Computed values

- Zr4Nb4SnGe3 (Amm2, orthorhombic): PBEsol (remark: doubtful: the cell and its end members may not have kept one structure) formation energy referenced to the I4/mmm phases of ZrNbSn and ZrNbGe 21.92 meV/atom
- Zr2Nb2SnGe (Cmcm, orthorhombic): r2SCAN+SOC (remark: doubtful: the cell and its end members may not have kept one structure) formation energy referenced to the I4/mmm phases of ZrNbSn and ZrNbGe 35.50 meV/atom